| Crystal | Space group | Case | Theory | Remark | Result |
|---|---|---|---|---|---|
| tetragonal Al5TaTi2 | I4/mmm, No. 139 | - | EAM (force field) | - | volume 17.0 Å³ per atom |
| tetragonal Ag4Te4Ti | I-42m, No. 121 | biaxial ε∥ = -4.5%, (110) plane | BLYP | - | energy relative to the unstrained cell 22.40 meV/atom; mean in-plane stress, positive in tension -2.582 GPa |
| orthorhombic AsNiSc2 | Amm2, No. 38 | - | SCAN+rVV10 | - | formation energy -1.01 eV per atom |
| triclinic Ge4TaV | P-1, No. 2 | - | N12 | - | volume 14.9 Å³ per atom |
| CsBi2F7 | Cmmm | - | DFT-HSE06 | without LO-TO splitting | highest zone-center phonon frequency 446 cm⁻¹ |
| Ba3PbSn2O9 | P-3m1 | - | DFT-HSE06 | - | formation energy -2.06 eV per atom |
| rhombohedral BaS3Zr | R-3c, No. 167 | - | vdW-DF-C09 | - | volume 24.6 Å³ per atom |
| tetragonal Ni2Si2Zr | I4/mmm, No. 139 | [001] axis strained uniaxially by -0.75% | r2SCAN+rVV10 | - | density of states within about 0.2 eV of the Fermi level 0.519 states/eV per atom; energy relative to the unstrained cell 0.415 meV/atom; uniaxial stress, positive in tension -1.409 GPa |